Simulation summary

Q: What does optB86b-vdW give for CrCo2 in Cmcm (remark: doubtful: it includes the strain energy of another functional's geometry)?
A: The formation energy from the elements is -0.01 eV atom⁻¹.

Task: estimate the r2SCAN+D3(BJ) result for AlB₃N₃P in Imm2.
Answer: cell volume per atom 14.8 Å³/atom

Q: What does PBEsol+DMFT give for HgPd₂Sc₃ in P4/mmm (on the lattice of Sc3Cu2Hg)?
A: The maximum long-time d-shell magnetic moment in the paramagnetic phase is 0.022 Bohr magnetons, the highest instantaneous on-site magnetic moment of the d electrons is 0.751 Bohr magnetons and the quasiparticle mass enhancement is 1.005.

Q: What does PBEsol give for Mg₂SiGeO₆ in P1 (-1.5% uniaxial strain along [001]) (remark: doubtful: it relaxed to a cell whose proportions differ from the given one's by over 8%)?
A: The direction-averaged hole mass mh (harmonic mean) is 1.439 m₀, the E_strained − E_unstrained is 0.652 meV per atom and the stress along the uniaxial loading direction (positive for tension) is -1.469 GPa.

Q: What does HSE06 give for AgCoW₂Nb₄ in R3̄m (on the lattice of Nb4W2CoCu)?
A: The calculated band gap is 0.00 eV.

Q: What does evGW0@r2SCAN give for MgZnGa2Al2O8 in Imm2 (-1.5% biaxial strain in the (001) plane)?
A: The strong optical absorption onset E_onset at 10 μm⁻¹ is 7.219 eV, the 589 nm reflectivity is 6.761 %, the refractive index at a wavelength of 589 nm is 1.703, the optical constant k at λ = 589 nm is 0.000, the refractive index at a wavelength of 193 nm is 1.928 and the optical constant k at λ = 193 nm is 0.003.

Task: estimate the rVV10 result for SnWS₄ in Cm.
Answer: formation energy from the elements -0.42 eV atom⁻¹

Task: estimate the rev-vdW-DF2 result for AsFCl₂ in Cm.
Answer: B0 9 GPa

Task: estimate the r2SCAN result for Ga₃Sc₆Cd₂Mg in C2/m.
Answer: elastic Debye temperature θD 349.6 K

Q: What does r2SCAN give for NiIr₂ in P3̄m1?
A: The cell volume per atom is 13.2 Å³/atom.

Task: estimate the HSE03 result for Re₂Mo₂S₃Te₅ in P3m1 (at 1.5 GPa).
Answer: calculated band gap 0.00 eV

Task: estimate the r2SCAN+D3(BJ) result for C₁₄H₈ClNO₂ in P2₁2₁2₁ (at 1.5 GPa).
Answer: calculated band gap 1.91 eV

Task: estimate the HSE06 result for TaMo₂TiTe₈ in P6̄m2.
Answer: mean density of states in a window of roughly ±0.4 eV centred on EF 0.213 states/eV per atom

Task: estimate the PET-OMAD-S (machine-learned potential) result for Li5PS4Cl2 in Amm2 (-1.5% uniaxial strain along [010]).
Answer: E_strained − E_unstrained 0.470 meV per atom and stress along the uniaxial loading direction (positive for tension) -0.574 GPa

Q: What does LDA give for Pb₇S₅Se₂ in C2/m (remark: doubtful: the gap is so narrow that the bands may be inverted)?
A: The direction-averaged hole mass mh (harmonic mean) is 0.103 m₀.

Task: estimate the WC result for CrLiTe₂ in P3̄m1 (remark: without LO-TO splitting).
Answer: highest-frequency Γ mode without LO–TO splitting 279 cm-1

Task: estimate the r2SCAN+D3(BJ) result for C₂H₉N₁₁O₈ in C2/c (at 1.5 GPa) (remark: doubtful: two programs disagree under rVV10).
Answer: CBM effective mass 5.35 m₀

Task: estimate the r2SCAN result for Al₃BAs₄ in R3m.
Answer: cell volume per atom 20.7 Å³/atom

Q: What does r2SCAN give for GaAlZnLaGe in P4mm?
A: The formation energy from the elements is -0.50 eV atom⁻¹.

Task: estimate the TASK result for WY₆S₁₂ in R3̄ (-2.4% biaxial strain in the (0001) plane, other dimensions held).
Answer: CBM effective mass 0.87 m₀

Task: estimate the PBEsol result for Zn₃MgS₂Te₂ in R3m.
Answer: direction-averaged hole mass mh (harmonic mean) 0.301 m₀

Task: estimate the r2SCAN result for Ti2NbWC3 in Cm (+1.2% biaxial strain in the (001) plane) (remark: doubtful: the average over energy may be far from the value at the Fermi level itself, and can even change the other way).
Answer: mean density of states in a window of roughly ±0.2 eV centred on EF 0.384 states/eV per atom

Task: estimate the PBEsol result for MoTi₃N₄ in R3̄m (+3% biaxial strain in the (0001) plane, other dimensions held).
Answer: mean density of states in a window of roughly ±0.2 eV centred on EF 0.506 states/eV per atom, E_strained − E_unstrained 34.36 meV per atom and direction-averaged in-plane stress σip (positive for tension) 18.52 GPa

Q: What does PET-MAD-S 1.6 (machine-learned potential) give for ZnTa2O6 in C2 (+2.4% biaxial strain in the (001) plane)?
A: The E_strained − E_unstrained is 10.78 meV per atom and the direction-averaged in-plane stress σip (positive for tension) is 5.831 GPa.

Q: What does LDA give for HfCa₂GeO₆ in I4/m?
A: The formation energy from the elements is -3.22 eV atom⁻¹.

Task: estimate the r2SCAN+D4 result for C₂HCl₅ in Pnma (+1.6% uniaxial strain along [001]).
Answer: CBM effective mass 1.75 m₀

Q: What does HSE06 give for CuNb₆AsP in P6̄?
A: The mean density of states in a window of roughly ±0.2 eV centred on EF is 0.690 states/eV per atom.

Q: What does PBEsol give for Au2In2Sb in P-3m1?
A: The formation energy from the elements is -0.11 eV atom⁻¹.

Q: What does r2SCAN give for HgBe2S2Te in P3m1?
A: The mass density is 5.513 g/cm3, the mean NN distance is 2.269 Å, the lattice parameter along the a axis is 3.577 Å, the cell length c is 22.31 Å and the average nearest-neighbor distance at the 4-coordinate Be site is 2.211 Å.

Task: estimate the GFN1-xTB (tight binding) result for NbPt3S8 in P-3m1 (+3.6% biaxial strain in the (0001) plane, other dimensions held) (remark: doubtful: it relaxed to a cell whose proportions differ from the given one's by over 8%).
Answer: mean density of states in a window of roughly ±0.4 eV centred on EF 0.613 states/eV per atom, E_strained − E_unstrained 20.46 meV per atom and direction-averaged in-plane stress σip (positive for tension) 4.961 GPa

Q: What does GAM give for SnBa₃Te₄ in Pmm2?
A: The cell volume per atom is 45.0 Å³/atom.

Q: What does PBEsol+DMFT give for MnFeGe in Pmmn (+2.4% biaxial strain in the (001) plane, other dimensions held)?
A: The maximum long-time d-shell magnetic moment in the paramagnetic phase is 2.970 Bohr magnetons and the highest instantaneous on-site magnetic moment of the d electrons is 3.257 Bohr magnetons.